DFT results

BaPtCd2 (Cmcm), r2SCAN structure, axes a < c < b by LAK → ⟨v$_{F}$⟩ 6.14 ×10⁵ m/s
Ge3≡Ge• dangling bond near the GeO$_{2}$/Ge(001) interface, 1.5 Å into the Ge from interface 2, total charge 0, reaction: Ge-H → bare Ge + H on a nearby anion by HSE06 (remark: one path at one site in one model; not checked against measurements) → forward reaction barrier 0.68 eV, reverse barrier 0.22 eV, reaction energy 0.46 eV
Br adatom on Al/Sc-terminated Al$_{3}$Sc(111) by detailed balance with unit sticking on rev-vdW-DF2 (remark: this method missed its lab check on binding energies) → log10 of the desorption rate constant in s⁻¹ at 200 °C -23.6, log10 of the desorption rate constant in s⁻¹ at 300 °C -17.0, log10 of the desorption rate constant in s⁻¹ at 400 °C -12.5
a-Al$_{2}$O$_{3}$ with an OH site density of 7.2 sites/nm², reaction OH* + Hacac → acac* + H2O (Hacac = acetylacetone (enol)), 1.11 nm² surface unit cell, gas-phase pressure of 10 Pa by transition-state theory on optB88-vdW//r2SCAN+rVV10 (remark: r2SCAN+rVV10 missed its lab check on sticking probabilities; one patch of a glass that a learned potential made; other bonds change too; the slab has a lower form) → log10 k$_{r}$ (reverse reaction, k$_{r}$ in s⁻¹) at 250 °C 10.5
a-SiO$_{2}$ with an OH site density of 4.1 sites/nm², (1,3-cyclohexadiene)(p-cymene)ruthenium adsorbed on a full inhibitor layer of bis(dimethylamino)dimethylsilane (bound by SiMe2(NMe2)2 + H* → SiC4H12N* + C2H7N; 2.1 per nm²), simulation cell cross-section 1.45 nm² by HSE06-D3(BJ)//r2SCAN+rVV10 (remark: not checked against measurements; one patch of a glass that a learned potential made; the slab has a lower form) → adsorption energy of the intact molecule, negative when bound -0.85 eV
CdPt (P4/mmm) by r2SCAN with spin–orbit coupling + Boltzmann transport (remark: the same calculation in r2SCAN missed its lab check) → ρ$_{a}$(373 K), phonon-limited 6.47 uOhm cm, ρ$_{ph}$ along the c axis at 373 K 3.97 uOhm cm, directionally averaged electron-phonon resistivity at 373 K 5.35 uOhm cm
TiN(111) with θ(O) = 1 at the next N sites and θ(H) = 1/3 on top of the O, reaction O-H* + Hf(NO3)4 → O-Hf(NO3)3* + HNO3, simulation cell cross-section 0.93 nm² by RPBE//r2SCAN+rVV10 (remark: r2SCAN+rVV10 missed its lab check on barriers; a lower path may exist) → transition-state energy relative to the separated reactants 1.76 eV
beta-silicon nitride (P6$_{3}$/m), Zr dopant on a Si site (Zr$_\text{Si}$), charge -1, spin 1/2, about Cs symmetry, nucleus: Zr with 5 N at 2.02 to 2.70 Å, part of the defect and with the most spin by HSE06 (remark: hardly checked against measurements for such a metal; much of the isotropic part may be the PAW potential's error; the isotropic part is numerically unsure by about 3 MHz; the orbital term is left out, and may be large; the isotropic part lacks core polarization) → zirconium-91 principal hyperfine coupling (smallest in magnitude) 2.96 MHz, ⁹¹Zr hyperfine interaction tensor eigenvalue of second-largest magnitude 55.5 MHz, ⁹¹Zr principal hyperfine coupling constant of largest magnitude 61.3 MHz
aqueous cleavage of the Ge-H bond of GeH(GeH3)2-H (a cluster model of germanium) by HF with H3O⁺, reactants plus 3 explicit H2O, preformed etchant complex conc. 1 M, direct non-adduct route by LC-ωPBE-D3(BJ)/SMD//B3LYP-D4 (remark: this method missed its lab check) → complexation free energy at 25 °C (reactant complex minus separated reactants) 26.4 kJ mol⁻¹, free energy barrier measured from the isolated reactants at 25 °C for forming Ge–F and breaking Ge–H with 3 H transfers 135.3 kJ mol⁻¹, product-complex free energy at 25 °C, referenced to the free reactants 15.5 kJ mol⁻¹
CHCHO adsorbed on Rh(211) by rev-vdW-DF2 → minimum bond length from adsorbed-species carbon to surface rhodium 2.06 angstrom, minimum bond length from adsorbed-species oxygen to surface rhodium 2.09 angstrom, d$_{max}$(C-H) within the adsorbate 1.11 angstrom, internal C-C bond length of the adsorbate 1.42 angstrom, d(C–O) in the adsorbate 1.27 angstrom
freestanding (100)-oriented Hf$_{0.5}$Zr$_{0.5}$O$_{2}$ thin film 6 cation layers thick, cut from the ferroelectric orthorhombic Pca2_1 phase, polar c axis, alternating Hf and Zr planes, under -3% biaxial strain, clean surfaces by r2SCAN+rVV10 (remark: not checked against measurements) → σ$_{11}$ for bulk material strained to match the film (axis 1 along the 4.89 Å in-plane cell edge, tension positive) -12.05 GPa, yy component of the bulk stress tensor at equal strain (x along the 4.89 Å cell vector, z along the film normal, positive for tension) -12.08 GPa, unsigned in-plane shear stress of the strain-matched bulk in the direction of the 4.89 Å cell edge 0.02 GPa, surface stress σ$_{s}$ parallel to the 4.89 Å side of the cell (+ tensile, − compressive) 0.38 N/m, in-plane surface stress normal to the 4.89 Å lattice vector (positive = tensile) -0.17 N/m, magnitude of the shear component of the surface stress along the 4.89 Å axis 5.02 N/m
substitutional Mn on Ru sites at the Σ3 (111)[1$\bar{1}$0] STGB in CsCl-structured RuAl, 1.62 solute atoms/nm² by LDA → local magnetic moment on the Mn solute 2.10 μ_B